DFT results

crystal & space group & case & method & remark & result \\
\hline
GaAlNAs & Pmn21 & (100) surface, 5.2 Å film & HSE06 & - & IP 5.54 eV \\
LaAgS$_{2}$O$_{8}$ & P$\bar{3}$m1, trigonal & - & SCAN+rVV10 & - & median optical transition energy E$_{med}$ 11.44 eV \\
Ra$_{2}$ZrO$_{4}$(001) slab & I4/mmm, tetragonal & 13.8 Å thin film & r2SCAN+rVV10 & - & surface energy per unit area 0.60 J/m^2 \\
Ba$_{4}$Pd$_{3}$ & I$\bar{4}$3d, cubic & neutral barium interstitial (Ba$_{\mathrm{i}}$), periodic cell with 28 atoms & HSE06 & - & N(E) within ~0.4 eV of E$_{F}$ 0.511 states/eV per atom \\
ScHfSn & P4/nmm, tetragonal & - & r2SCAN & - & average volume per atom 23.3 Å³/atom \\
Ba$_{3}$SnO & Imma, orthorhombic & neutral missing barium atom (v$_{\mathrm{Ba}}$) (13-fold site), 30-atom simulation cell, with respect to the elemental phases & MS-B86bl & doubtful: it includes the strain energy of another functional's geometry & energy of formation 1.56 eV \\
beta-Ta$_{2}$N & - & substitutional boron on the nitrogen site (B$_{\mathrm{N}}$) (site 2 of 2), site fraction 1/9 & TM & doubtful: it includes the strain energy of another functional's geometry & substitution energy E$_{sub}$ 1.25 eV \\
CsHgFCl$_{2}$(010) slab & P2$_{1}$/m, monoclinic & 11.2 Å thin film & PBEsol & - & IP 6.23 eV \\
ordered WSe$_{0.5}$Te$_{1.5}$ & Cm, monoclinic & 2D sheet, layer number N = 1 & r2SCAN+SOC & doubtful & IP 4.48 eV \\
SrCa$_{5}$Se$_{6}$(010) slab & C2/m, monoclinic & 18.9 Å thin film & HSE06 & - & electron affinity (EA) 2.32 eV \\
Sc2SiSe & Cmcm & - & SevenNet-0 (machine-learned potential) & - & enthalpy of formation -1.25 eV/atom \\
ThZn$_{4}$ & I4/mmm, tetragonal & - & r2SCAN & - & N(E) within ~0.2 eV of E$_{F}$ 0.457 states/eV per atom \\
V$_{5}$Cr(10$\bar{1}$0) slab & P6$_{3}$/mmc, hexagonal & 12.8 Å thin film & r2SCAN & - & surface energy per unit area 2.78 J/m^2 \\
MoAs2 & Cmc21 & neutral Mo vacancy, 36-atom cell & HSE06 & - & N(E) within ~0.4 eV of E$_{F}$ 0.178 states/eV per atom \\
Ir$_{3}$Cu$_{4}$Al$_{3}$(100) slab & P2/m, monoclinic & 11.3 Å thin film & HSE06 & - & work function Φ 4.57 eV \\
B2 PdCu & Pm-3m & Pt substituting for Cu, 6.25% Pt & r2SCAN & - & lattice constant a 2.991 angstrom; avg. dopant–NN distance (8 neighbors) 2.650 angstrom; volumetric strain based on volume per atom 1.166 % \\
Ca$_{3}$PbCu$_{4}$As$_{4}$F$_{4}$ & I4mm, tetragonal & - & PBEsol & - & enthalpy of formation -1.53 eV/atom \\
RhPd$_{4}$Zn$_{5}$(101) slab & P4/mmm, tetragonal & 8.9 Å thin film & HSE06 & - & N(E) within ~0.2 eV of E$_{F}$ 0.263 states/eV per atom \\
Cr$_{2}$CuAgSbS$_{6}$ & C2, monoclinic & - & HLE17 & - & net spin moment 0.45 μ_B/atom \\
SrAl$_{4}$O$_{7}$ & C2/c, monoclinic & - & r2SCAN+rVV10 & - & enthalpy of formation -3.35 eV/atom \\
Ru$_{3}$Ir$_{2}$NiAl$_{2}$(110) slab & P4/mmm, tetragonal & 9.6 Å thin film & r2SCAN & - & surface energy per unit area 2.70 J/m^2 \\
TiGaAl & I41/amd & Nb substituting for Ti, 1 in 8 & r2SCAN & - & N(E) within ~0.4 eV of E$_{F}$ 0.429 states/eV per atom \\
Zr$_{5}$Cu$_{2}$Al(100) slab & I4/mmm, tetragonal & 10.7 Å thin film & r2SCAN+D3(BJ)-ATM+SOC & - & N(E) within ~0.2 eV of E$_{F}$ 0.993 states/eV per atom \\
ordered Pb$_{2}$CdTe$_{2.5}$Se$_{0.5}$ & C2/m, monoclinic & - & r2SCAN & - & Voigt–Reuss–Hill shear modulus 21.58 GPa; modulus of elasticity (Hill average) 55.81 GPa; ν (Hill average) 0.293; isotropic aggregate V$_{P}$ 3.094 km s⁻¹; polycrystalline transverse sound velocity 1.675 km s⁻¹; Debye temperature from elastic wave velocities 175.6 K \\
W4MoS6Te4 & Cm & sheet, 2 layers & HISS+SOC & - & theoretical lowest direct bandgap 1.079 eV \\
KH$_{2}$N(010) slab & P2$_{1}$2$_{1}$2, orthorhombic & 10.5 Å thin film & PBEsol+D3(BJ) & - & electron affinity (EA) 1.09 eV \\
GeSb$_{2}$Te$_{4}$ & R3m, rhombohedral & substitutional selenium on the germanium site (Se$_{\mathrm{Ge}}$), site fraction 1/4 & rev-vdW-DF2 & doubtful: it includes the strain energy of another functional's geometry & substitution energy E$_{sub}$ 0.86 eV \\
ordered Ga$_{2}$Se$_{1.5}$Te$_{1.5}$ & Cm, monoclinic & - & PBEsol & doubtful & hole conductivity effective mass (directional harmonic mean) 0.730 mₑ \\
Ti3CuAl2 & P2/m & (001) surface, 13.7 Å film & r2SCAN & - & surface energy per unit area 1.90 J/m^2 \\
Cs2K2HgAs2 & R-3m & - & BLYP & - & theoretical width of the largest electronic gap close to E$_{F}$ 0.684 eV; theoretical E$_{LUMO}$ − E$_{HOMO}$ 0.684 eV \\
CaFe4Al8 & C2/m & neutral N interstitial, 26-atom cell, from the pure elements & PBEsol & - & energy of formation -0.96 eV \\
VPd$_{2}$Zn & P4/mmm, tetragonal & - & r2SCAN+D3(BJ) & - & enthalpy of formation -0.39 eV/atom \\